At the r2SCAN meta-GGA level, Pt₂Pd₄Ni [Cmmm, No. 65] shows a plasma frequency of 5.78 eV, a rms Fermi velocity of 4.14 ×10⁵ m/s, a resistivity times mean free path of 7.18 ×10⁻¹⁶ Ω m², a lowest plasma frequency of 4.13 eV, a highest plasma frequency of 6.57 eV and a resistivity times mean free path along best axis of 5.76 ×10⁻¹⁶ Ω m².
According to r2SCAN meta-GGA, GaY₃C₃ [Pmma, No. 51] has a plasma frequency of 3.39 eV, a rms Fermi velocity of 5.09 ×10⁵ m/s, a resistivity times mean free path of 23.1 ×10⁻¹⁶ Ω m², a lowest plasma frequency of 2.31 eV, a highest plasma frequency of 3.89 eV and a resistivity times mean free path along best axis of 18.5 ×10⁻¹⁶ Ω m².